Simulation summary

According to r²SCAN on HSE06 geometries, C on Si's site next to N on C's site in 4H-SiC [P63mc] (4H polytype, charge 0, spin 1/2, on the hexagonal site of C and the quasi-cubic site of Si, about Cs symmetry, nucleus: C with 1 C at 1.57 Å and 3 Si at 1.91 to 1.93 Å, 1.57 Å from the atom with the most spin) has an atomic spin population (Voronoi partitioning) of 0.008 electrons.

According to HISS, the point defect P_O in rutile tin dioxide [P4_2/mnm] (spin magnetic moments of 0 and 1 μB in charge states +7 and +6, respectively, metastable in charge state +6) (remark: it has rearranged away from the named sites; one charge is never the lowest (negative U); an unsure charge correction; this method missed its lab check) has a (+7/+6) thermodynamic transition level above the valence band edge of 2.23 eV and a (+7/+6) thermodynamic transition level below the conduction band edge of 1.82 eV.

According to r2SCAN meta-GGA, an O atom (bonded to 1 Ga and 2 Zn; 3.17 Å from the defect) at an O vacancy holding two H (charge +2; as one H on metal and a hydroxyl; the missing O was bonded to 1 Ga and 3 Zn; nearest metals Ga at 1.8 Å, Zn at 1.9 Å, Zn at 2.5 Å, Ga at 3.2 Å and Zn at 3.2 Å) in amorphous gallium-zinc oxide (1:5 Ga:Zn) (remark: not checked against measurements; a learned potential made the glass; without the cell's charged background, about 0.2 eV higher per unit of positive charge; with the core hole its sign may differ) has an O 1s XPS binding energy shift (initial-state approximation) referenced to the mean of all O sites in the defect-free film of -0.31 eV and an initial-state oxygen 1s core-electron binding energy minus that of the same atom without the defect of -0.23 eV.

At the transition-state theory with Eckart tunneling on PBE0-D3(BJ)//ωB97X-D3(BJ) level, the formation of GeH3SiH2Cl from GeH4 and SiHCl via gas-phase insertion (remark: the same calculation in ωB97M-V missed its lab check on rates; a lower saddle may exist; may be far slower at low pressure) shows a log10 of the bimolecular rate constant in cm³/(molecule·s) at 100 °C (high-pressure limit) of -11.6, a log10 of the bimolecular rate constant in cm³/(molecule·s) at 200 °C (high-pressure limit) of -11.9, a log10 of the bimolecular rate constant in cm³/(molecule·s) at 300 °C (high-pressure limit) of -12.0 and a log10 of the bimolecular rate constant in cm³/(molecule·s) at 400 °C (high-pressure limit) of -12.0.

According to PBEsol at r²SCAN's lattice, Ge on Zr's site next to N on O's site in monoclinic ZrO2 [P21/c] (charge +4, at a 3-fold site of O, C1 symmetry, local vibrational mode: the highest of 2, mainly a stretch of O-N) (remark: its lab check passed, but had no case like this) has a harmonic frequency of 1235 1/cm.

According to LC-ωPBE-D3(BJ)/SMD//B3LYP-D4, Si-H bond cleavage in SiH(GeH3)(OH)-H (a cluster model of SiGe) by F⁻ in aqueous solution (associative attack at 1 molar etchant, with 3 more water molecules included explicitly) (remark: this method missed its lab check; no saddle was found, so a constrained structure stands in for it) has a ΔG_TS1 relative to the sum of the isolated reactants (Si–F bond making, T = 25 °C) of 50.2 kJ mol⁻¹ and a free energy of the second transition state (Si–H bond breaking) relative to the isolated reactants at 25 °C of 93.3 kJ mol⁻¹.

At the r2SCAN meta-GGA level, Bi on Si's site next to Te on Si's site in diamond cubic Si [Fd-3m] (net spin 0 μB at charge +1 and 1 μB at charge 0) (remark: it has rearranged away from the named sites; depends on the cell's size; this method missed its lab check) shows a (+1/0) thermodynamic transition level above the valence band edge of 0.70 eV and a donor ionization energy (+1/0) of 0.07 eV.

At the DD-RSH-CAM level, the point defect Pt_Ga in tetragonal ordered Ga0.5Al0.5Sb [P-4m2] (ordered phase of the alloy) (remark: spin-orbit coupling matters here, and is left out; less sure for a partly filled d or f shell; a lower state may be missing) shows a (+1/0) thermodynamic transition level above the valence band edge of 0.14 eV, a donor ionization energy (+1/0) of 1.02 eV, an acceptor ionization energy (0/-1) of 0.49 eV and a (0/-1) thermodynamic transition level below the conduction band edge of 0.67 eV.

According to r²SCAN+rVV10, the band of the skeletal bend at N bonded to two C and two Ru (mixed with the rock of CH3 bonded to N; the higher in wavenumber of 2 such; one mode per cell) at the reacting site after the step Ta(NMe2)5 → Ta(NMe2)4* + NMe2* on clean (0001) surface of ruthenium (cell area 1.0 nm²) (remark: such values missed their lab check in r2SCAN+rVV10; the product may have lower forms) has a harmonic vibrational frequency of 547 1/cm and a harmonic frequency with H replaced by D of 462 1/cm.

According to LAK on r²SCAN geometries, an In atom (bonded to 5 O; 3.55 Å from the defect) at an O vacancy (charge +2; the missing O was bonded to 1 In and 2 Ga; nearest metals Ga at 1.7 Å, In at 2.3 Å, Ga at 2.9 Å, Ga at 3.0 Å and In at 3.5 Å) in amorphous In-Ga-Zn oxide (In:Ga:Zn = 3:2:1) (remark: such values missed their lab check, which had only other elements; a learned potential made the glass) has a QCC C_Q for In-115 of -295 MHz.

According to HSE06 on r²SCAN geometries, an In atom (bonded to 4 O and 1 H; to 6 O without the defect; 1.91 Å from the defect) at an O vacancy holding one H (charge +1; as H on metal; the missing O was bonded to 4 In; nearest metals In at 2.0 Å, In at 2.3 Å, In at 2.5 Å, In at 2.9 Å and Zn at 3.4 Å) in amorphous indium-zinc oxide (5:1 In:Zn) (remark: such values missed their lab check, which had only other elements; a learned potential made the glass) has a QCC C_Q for In-115 of 144 MHz.

According to HSE06 hybrid DFT, Mg on In's site in bixbyite In2O3 [Ia-3] (on the In site with 6 O neighbours at a mean 2.19 Å, net spin 2 μB at charge +1 and 1 μB at charge 0) (remark: the same atoms are lower as another defect; from an extrapolated curve; such barriers missed their lab check, and real ones can be far lower) has a classical barrier to electron trapping by the defect in charge state +1, from configuration-coordinate curves of 0.21 eV and a Marcus electron-capture barrier, q = +1 of 0.43 eV.